vdW-DF-C09 gives Co2PtNi (space group Cmmm) (-1.5% uniaxial strain along [001]) a density of states within about 0.2 eV of the Fermi energy of 1.093 states/eV per atom, an average band velocity magnitude at EF of 3.271 10⁵ m/s, a spin polarisation of the electronic states near the Fermi level of -65.11 % and a highest spin moment of any atom of 1.624 μ_B.
GGA-PBEsol predicts that CoRuV2Si2 (space group R-3m) (-0.5% biaxial strain in the (0001) plane) has a density of states within about 0.2 eV of the Fermi energy of 0.948 states/eV per atom, a strain energy per atom of 0.440 meV/atom and a mean in-plane stress σ∥ (positive = tensile) of -0.968 GPa.